With r²SCAN, we obtain for cubic Ce6Mg23Sb (space group Fm-3m) a cerium 5d occupation number per atom of 2.8, a mean energy of the filled cerium 5d states measured from the Fermi level of -1.32 eV, a cerium 4f occupation number per atom of 1.1, a mean energy of the filled cerium 4f states measured from the Fermi level of -0.53 eV, an antimony 5s occupation number per atom of 1.5 and a mean energy of the filled antimony 5s states measured from the Fermi level of -9.12 eV.
Calculations on orthorhombic Co2Cr (space group Cmcm) with r²SCAN yield a chromium 3d occupation number per atom of 5.2, a mean energy of the filled chromium 3d states measured from the Fermi level of -2.28 eV, a cobalt 3d occupation number per atom of 7.8 and a mean energy of the filled cobalt 3d states measured from the Fermi level of -2.42 eV.
Calculations on Ca5MgCu4 (space group C2/m) with r²SCAN yield a copper 3d occupation number per atom of 9.9 and a mean energy of the filled copper 3d states measured from the Fermi level of -3.11 eV.
Calculations on tetragonal CaO9V4 (space group P4/n) with r2SCAN+U yield a vanadium 3d occupation number per atom of 3.0, a centroid of the occupied V 3d PDOS (E_VBM = 0) of -3.38 eV, an oxygen 2p occupation number per atom of 4.9 and a centroid of the occupied O 2p PDOS (E_VBM = 0) of -3.90 eV.
With r²SCAN, we obtain for monoclinic AuSn2Y2 (space group C2/m) a tin 5p occupation number per atom of 3.0 and a mean energy of the filled tin 5p states measured from the Fermi level of -2.83 eV.
With r2SCAN+U, we obtain for CaCuSiO4·H2O (space group P21/c) a copper 3d occupation number per atom of 9.2, a centroid of the occupied Cu 3d PDOS (E_VBM = 0) of -3.36 eV, a hydrogen 1s occupation number per atom of 0.4, a centroid of the occupied H 1s PDOS (E_VBM = 0) of -7.30 eV, a silicon 3p occupation number per atom of 0.9 and a centroid of the occupied Si 3p PDOS (E_VBM = 0) of -4.10 eV.
With r2SCAN+rVV10, we obtain for triclinic C14H6BiClN2O4 (space group P-1) an oxygen 2p occupation number per atom of 4.7, a centroid of the occupied O 2p PDOS (E_VBM = 0) of -3.02 eV, a nitrogen 2p occupation number per atom of 3.5, a centroid of the occupied N 2p PDOS (E_VBM = 0) of -4.54 eV, a hydrogen 1s occupation number per atom of 0.7 and a centroid of the occupied H 1s PDOS (E_VBM = 0) of -5.75 eV.
Calculations on orthorhombic CaIn3Pt (space group Pnma) with r²SCAN yield a platinum 5d occupation number per atom of 9.1, a mean energy of the filled platinum 5d states measured from the Fermi level of -3.54 eV, an indium 5s occupation number per atom of 1.2, a mean energy of the filled indium 5s states measured from the Fermi level of -5.71 eV, an indium 5p occupation number per atom of 2.3 and a mean energy of the filled indium 5p states measured from the Fermi level of -3.08 eV.
With r²SCAN, we obtain for monoclinic P4Pd4TiZr2 (space group Pm) a zirconium 4d occupation number per atom of 3.1, a mean energy of the filled zirconium 4d states measured from the Fermi level of -3.16 eV, a titanium 3d occupation number per atom of 2.9, a mean energy of the filled titanium 3d states measured from the Fermi level of -2.35 eV, a palladium 4d occupation number per atom of 9.2 and a mean energy of the filled palladium 4d states measured from the Fermi level of -4.00 eV.
Calculations on Lu2MnS4 (space group Fd-3m) with r²SCAN yield a lutetium 5d occupation number per atom of 1.8, a lutetium 4f occupation number per atom of 14, a centroid of the occupied Lu 4f PDOS (E_VBM = 0) of -3.88 eV, a manganese 3d occupation number per atom of 5.3, a centroid of the occupied Mn 3d PDOS (E_VBM = 0) of -2.43 eV and a sulfur 3p occupation number per atom of 4.8.
With r²SCAN, we obtain for C15 Laves phase CeMg2 (space group Fd-3m) a cerium 5d occupation number per atom of 2.7, a mean energy of the filled cerium 5d states measured from the Fermi level of -1.12 eV, a cerium 4f occupation number per atom of 1.2 and a mean energy of the filled cerium 4f states measured from the Fermi level of -0.52 eV.
With r2SCAN+rVV10, we obtain for tetragonal AsO10V3 (space group P-4m2) a vanadium 3d occupation number per atom of 2.9, a centroid of the occupied V 3d PDOS (E_VBM = 0) of -3.90 eV, an arsenic 4s occupation number per atom of 0.5, a centroid of the occupied As 4s PDOS (E_VBM = 0) of -8.98 eV, an arsenic 4p occupation number per atom of 1.1 and a centroid of the occupied As 4p PDOS (E_VBM = 0) of -5.22 eV.